Calculated properties

We ran r²SCAN+rVV10 on C4H18Ca2Cl4O8 (P21/c) and found that its shortest H–O bond length is 0.97 Å, its shortest H–C bond length is 1.09 Å, its shortest H–Cl bond length is 2.10 Å and its shortest Ca–O bond length is 2.38 Å. When Rb2AgBr3Cl (Amm2) is calculated with r²SCAN+rVV10, the n-type DOS effective mass is 6.6 m_e, the effective density of states in the conduction band at 300 K is 4.3e+20 cm⁻³, the gap to the next-higher conduction band in the same spin channel is 2.92 eV, the effective mass of a hole (m*_h) is 2.6 m_e, the valence band DOS mass is 7.0 m_e and the effective density of states at the valence band edge at 300 K is 4.6e+20 cm⁻³. When Cs2Ga2As2O (C2/m) is calculated with r²SCAN+rVV10, the cell volume per atom is 26.0 Å^3/atom. We ran DFT-r2SCAN on Cu3AuZn4 (No. 123) and found that its elastic constant C11 is 175 GPa, its elastic constant C12 is 96.8 GPa, its elastic constant C13 is 131 GPa, its elastic constant C33 is 141 GPa, its elastic constant C44 is 76.0 GPa and its elastic constant C66 is 49.6 GPa. When NbPd2Pt9 (P4/mmm) is calculated with DFT-r2SCAN, the R(450 nm) is 63 %, the R(550 nm) is 69 %, the R(633 nm) is 71 % and the R(650 nm) is 71 %. When Cs3Mn4P12O36 (No. 8) is calculated with r²SCAN+U, the magnetic moment per atom is 0.16 Bohr magnetons per atom. When AgTiF6 (C2/m) is calculated with r²SCAN+rVV10, the avg. spin mag. moment per Ag (own + induced) is 1 μB. When RbInSnBr6 (No. 149) is calculated with r²SCAN+rVV10, the absolute value of eQV_zz/h at the indium nucleus is 10.2 MHz, the maximum indium nuclear quadrupole resonance (NQR) frequency is 1.70 MHz, the tin electric field gradient (V_zz) is 1.41 ×10²¹ V/m², the (V_xx − V_yy)/V_zz at the Sn site is 0.00, the bromine electric field gradient (V_zz) is 21.2 ×10²¹ V/m² and the (V_xx − V_yy)/V_zz at the Br site is 0.87. When Y4GeAsTe2 (P2/m) is calculated with r²SCAN+rVV10, the L* is 64, the CIELAB a* is 1, the colour coordinate b* is 1 and the CIE 1976 a,b chroma is 2. We ran r²SCAN+rVV10 on Ba6PdIn (No. 12) and found that its formation energy is -0.23 eV per atom. When Cs3TeO4F (No. 215) is calculated with r²SCAN+rVV10, the shear modulus is 10.0 GPa, the tensile modulus is 26.8 GPa, the Poisson's coefficient ν is 0.33, the density ρ is 4.42 g/cc, the B is 26.9 GPa and the elastic anisotropy (universal index) is 0.32. We ran r²SCAN+rVV10 shifted to the HSE06 gap on C7H7N3O2S (No. 2) and found that its index of refraction at 34° to the a-axis for a wavelength of 589 nm is 1.64, its refractive index (589 nm, 48° from c) is 2.00 and its refractive index at 589 nm for light polarized at 29° to b is 2.73.